r2SCAN+rVV10 run on uncovered (0001) face of ruthenium, C atom (bonded to 3 H and S) of intact adsorbed MeSO3H, adsorbed at an areal density of 0.99/nm² (remark: at best metastable, as a reacted form is lower) finished: C–H bond length = 1.09 Å, C–S bond length = 1.75 Å, height along the surface normal, measured from the adsorbate-free slab's topmost heavy atom = 4.6 Å
RPBE-D3//r2SCAN+rVV10 run on SiH4/a-Al2O3 with 7.2 surface OH groups per nm², adsorbed without dissociation, 0.90/nm² (remark: not checked against measurements; one small patch, and a learned potential made the glass; the surface is metastable, as it has a lower form; a bond of the surface opens) finished: E_ads (negative for stable adsorption) = -0.39 eV
LDA on rescaled PBEsol geometries run on TiN (space group Fm-3m), (335) surface, unreconstructed, vicinal to N-ended (111), second lowest-energy edge termination in PBEsol at midway chemical potentials, whose least coordinated atom is Ti with 3 neighbours, with 1.3 fewer N atoms per period than the crystal and its terraces would have (remark: not checked against measurements) finished: vacuum work function = 4.7 eV; vs expt.: TiN (Fm-3m): work function 4.7 eV
DFT (r2SCAN) run on amorphous indium zinc oxide with an atomic In:Zn ratio of 1:3, Zn atom (bonded to 5 O at 1.97 to 2.44 Å), pristine, quenched model 2 (remark: such values missed their lab check; a learned potential made the glass) finished: ⁶⁷Zn quadrupolar coupling constant C_Q = 10.2 MHz, EFG tensor asymmetry = 0.23
rev-vdW-DF2//r2SCAN+rVV10 run on amorphous SiO2 with 4.1 OH per nm², reaction O-H* + Si(OEt)4 → O-Si(OEt)3* + EtOH (first ligand exchange), 1.45 nm² cell (remark: r2SCAN+rVV10 missed its lab check on barriers; one patch of a glass that a learned potential made) finished: ΔE‡ (from the adsorbed state) = 1.39 eV, transition-state energy relative to the separated reactants = -0.05 eV, reverse barrier height with respect to the products in their adsorbed state = 1.34 eV
DFT (PBEsol) run on Ir (space group Fm-3m), randomly placed interstitial C atoms, 2.9 per 100 lattice sites finished: root-mean-square displacement of atoms from their ideal lattice positions = 0.05 Å, largest principal strain against the perfect crystal at equal volume (in any cell, uncertain by up to 2 points) = 0.1 %, mean number of iridium neighbours around an interstitial = 6
ωB97X-D3(BJ) run on gaseous MoCl5(SMe2)⁻, triplet, anion of: pentachloro(dimethyl sulfide)molybdenum finished: net atomic charge of molybdenum in the Hirshfeld scheme = 0.48 e, lowest Cl Hirshfeld atomic charge = -0.36 e, maximum Hirshfeld partial charge among the Cl atoms = -0.27 e, Hirshfeld charge on the dimethyl sulfide ligand = 0.08 e, Hirshfeld spin density on Mo = 1.62, minimum Cl atomic spin population (Hirshfeld) = 0.04
r2SCAN molecular dynamics run on Si(100)-(2×1), with one H on each dimer atom, then modified (H replaced by Cl: 0.8 per nm²), recoil ejection of Cl from the surface, kick along the outward normal to the Cl atom, which has 1 Cl-Si bond to the surface and is outermost, 1.18 nm² cell at 0 K, one trajectory after a recoil of 5.013 eV finished: m(Cl) within the atomic spheres at t = 10.17 fs = 0.00 Bohr magnetons, m(Cl) within the atomic spheres at t = 22.44 fs = 0.00 Bohr magnetons, m(Cl) within the atomic spheres at t = 35.64 fs = 0.00 Bohr magnetons, m(Cl) within the atomic spheres at t = 53.24 fs = 0.32 Bohr magnetons, m(Cl) within the atomic spheres at t = 77.44 fs = 0.44 Bohr magnetons